{"compound": "bare monoclinic HfO2(-111)", "system": "I atom (bonded to Hf of the surface; accepting an H bond from O) of reacted HI (split into I (on Hf) and H (on O)), coverage 0.76 per nm²", "method": "r2SCAN on r2SCAN+rVV10 geometries", "remark": "other products may be lower", "Bader charge of I (ground state) [e]": -0.65, "Bader charge of I (with the core hole, counting its charge) [e]": 0.07, "adsorbate's gain of Bader electrons with the core hole (which overstates the charge transfer)": 0.27}
{"compound": "bixbyite indium oxide", "system": "gallium dopant on an indium site, global-minimum configuration found for each charge state", "method": "DD-r2SCAN", "remark": "not checked against measurements", "transition level above valence band (+1/0) [eV]": 0.71, "pressure coefficient of the transition level's height above the valence band (+1/0) [meV/GPa]": -15, "pressure coefficient of the transition level's depth below the conduction band (+1/0) [meV/GPa]": 50}
{"compound": "a-GaZnO (Ga:Zn = 2:1)", "system": "Ga atom (bonded to 4 O; 3.33 Å from the defect) at an O vacancy holding two H (charge +2; as one H on metal and a hydroxyl; the missing O was bonded to 2 Ga and 1 Zn; nearest metals Ga at 1.8 Å, Ga at 1.9 Å, Zn at 3.2 Å, Ga at 3.4 Å and Ga at 3.5 Å)", "method": "HSE06 on r2SCAN geometries", "remark": "such values missed their lab check; a learned potential made the glass; the sign means little, as η is near 1", "quadrupole coupling C_Q of ⁷¹Ga [MHz]": 12.3}
{"compound": "one H atom captured in an O vacancy in a-GaSnZnO_x (Ga:Sn:Zn = 1:2:4)", "system": "site mean", "method": "DD-PBE0", "remark": "a learned potential made the glass; not checked against measurements", "reaction energy per H of filling the vacancy from H2 gas (negative if favourable) (charge 0 when empty and +1 when filled, Fermi level at the conduction band minimum) [eV]": -0.12, "reaction energy per H of filling the vacancy from H2 gas (negative if favourable) (charge +2 when empty and +1 when filled, Fermi level at the conduction band minimum) [eV]": -1.32}
{"compound": "4H-silicon carbide", "system": "boron–boron defect pair (B_C–B_Si), 4H polytype, charge -1, Cs symmetry, local vibrational mode: the only one, mainly a stretch of C-B, in a phonon gap", "method": "RPBE at r2SCAN's lattice", "remark": "its lab check passed, but had no case like this", "harmonic wavenumber [cm-1]": 713}
{"compound": "a-In–Ga–Zn–O with cation ratio In:Ga:Zn = 1:1:2", "system": "O atom (bonded to 1 In and 3 Zn at 1.96 to 2.28 Å), quenched structure 7, no defects", "method": "r2SCAN with semicore states", "remark": "such values missed their lab check; a learned potential made the glass", "quadrupole coupling C_Q of ¹⁷O [MHz]": 2.54}
{"compound": "wurtzite aluminum nitride", "space_group": "P6₃mc, no. 186", "system": "germanium–sulfur defect pair (Ge_Al–S_N), q = -1, S = 1/2, approximate Cs symmetry", "method": "r2SCAN on HSE06 geometries", "net spin on all the Al atoms [electrons]": 0.23, "net spin on all the Ge atoms [electrons]": 0.40, "net spin on all the N atoms [electrons]": 0.23, "net spin on all the S atoms [electrons]": 0.13}
{"compound": "wurtzite ZnO containing 8.33 at.% cadmium relative to total cations", "system": "(0001) film, -2% biaxial strain, one Zn₄₄Cd₄O₄₈ SQS, single-domain", "method": "r2SCAN", "remark": "not checked against measurements", "elastic constant C11 [GPa]": 203, "elastic constant C12 [GPa]": 132, "elastic constant C13 [GPa]": 121, "elastic constant C33 [GPa]": 248, "elastic constant C44 [GPa]": 31}
{"compound": "niobium trialuminide (NbAl₃)", "space_group": "I4/mmm, no. 139", "system": "vacancy-assisted hafnium migration, Al-site species + V_Al pair, chemical-potential range cut off by elemental precipitation or spontaneous vacancies, stability against other compounds not imposed", "method": "PBEsol on r2SCAN geometries", "remark": "the same calculation in r2SCAN missed its lab check; an upper bound; diffusion in real samples may be far faster", "activation energy of diffusion with equilibrium vacancies (Nb-rich) [eV]": 2.79, "activation energy of diffusion with equilibrium vacancies (Al-rich) [eV]": 3.36}
{"compound": "WN(0001)/w-Al₀.₈₆Sc₀.₁₄N(0001)/WN(0001) junction in short circuit with W termination of both electrodes", "system": "8 cation layers thick, ordered alloy with zigzag minority-cation chains, NiAs-type WN strained to match the film, abrupt interfaces, single domain", "method": "r2SCAN+rVV10", "remark": "not checked against measurements", "out-of-plane zero-field polarization of the structure in the film's middle (counted from the layered hexagonal structure) [μC/cm²]": 125.8, "electric displacement field in the film's middle [μC/cm²]": 127.8, "out-of-plane strain in the film's middle (relative to the bulk at the same in-plane lattice) [%]": 0.2, "mean out-of-plane polar cation-anion offset in the bulk [Å]": 0.56}
{"compound": "gas-phase silylation MoCp2Cl2 + SiH4 → Mo(SiH3)CpCl2 + CpH", "method": "transition-state theory with Eckart tunneling on ωB97M-V//ωB97X-D3(BJ)", "remark": "not checked against measurements; needs a change of spin, so may be far slower; another path, which needs no crossing of spins, may set the rate", "log10 of the rate constant in cm³ molecule⁻¹ s⁻¹ (100 °C, triplet path, high-pressure limit)": -39.9, "log10 of the rate constant in cm³ molecule⁻¹ s⁻¹ (200 °C, triplet path, high-pressure limit)": -34.1, "log10 of the rate constant in cm³ molecule⁻¹ s⁻¹ (300 °C, triplet path, high-pressure limit)": -30.4, "log10 of the rate constant in cm³ molecule⁻¹ s⁻¹ (400 °C, triplet path, high-pressure limit)": -27.7}
{"compound": "reaction of adsorbed Si₃H₈ with adsorbed I to give adsorbed SiH₃SiH₂SiH₂ and HI on the Si-terminated hexagonal MoSi₂(10-11) surface", "method": "harmonic transition-state theory on r2SCAN+rVV10//rev-vdW-DF2", "remark": "the same calculation in rev-vdW-DF2 missed its lab check on barriers; a bond is so stretched that an adsorbate may be little more than its pieces; the surface itself rearranges; the barrier may be too low, as DFT didn't follow the whole path", "log10 of the backward rate constant in s⁻¹ (300 °C, per site at unit coverages)": 4.8}
{"compound": "HCl/hydroxylated m-ZrO₂(001), θ(HCl) = 0.9 nm⁻², bridging OH before adsorption 7.5 nm⁻²", "system": "reaction HCl(g) → HCl(surface, split or whole), in-plane supercell area: 1.07 nm2", "method": "r2SCAN+rVV10", "remark": "not checked against measurements", "mean reaction energy (from zero up to this coverage) [eV]": -1.59}
{"compound": "amorphous In-Ga-Zn oxide (In:Ga:Zn = 3:1:1)", "system": "Ga atom (bonded to 5 O at 1.82 to 2.14 Å), defect-free, quenched sample 7", "method": "LAK on r2SCAN geometries", "remark": "such values missed their lab check; a learned potential made the glass", "quadrupole coupling C_Q of ⁷¹Ga [MHz]": -28.9}
{"compound": "amorphous In-Ga-Zn oxide (In:Ga:Zn = 2:2:1)", "system": "O atom (neighbours Ga at 1.84 Å (which has 4 O), Ga at 1.86 Å (4 O), In at 2.27 Å (5 O)), defect-free, quenched sample 6, 1 eV broadening, energy scale calibrated to ZnO's measured peak", "method": "LAK with a full core hole on r2SCAN geometries", "remark": "such values missed their lab check; a learned potential made the glass", "onset of the O K-edge absorption (where the cross-section reaches 0.25 Mb) [eV]": 532.19, "centroid of the O K-edge absorption (over 528 to 548 eV) [eV]": 538.69, "peak energy of the O K-edge absorption (1st of 4 peaks) [eV]": 533.7, "peak energy of the O K-edge absorption (2nd of 4 peaks) [eV]": 536.1, "peak energy of the O K-edge absorption (3rd of 4 peaks) [eV]": 541.4, "peak energy of the O K-edge absorption (4th of 4 peaks) [eV]": 547.0}
{"compound": "α-quartz SiO2(0001) with 9.7 geminal silanols per nm²", "system": "C atom (bonded to 2 H, and to O and Si of the surface) of intact adsorbed CH2, coverage 0.70 per nm²", "method": "PBEsol ΔSCF on r2SCAN+rVV10 geometries", "remark": "not checked against measurements; at best metastable, as a reacted form is lower", "core-level C 1s binding-energy shift (relative to C bonded to 4 H in gaseous CH4) [eV]": 0.72}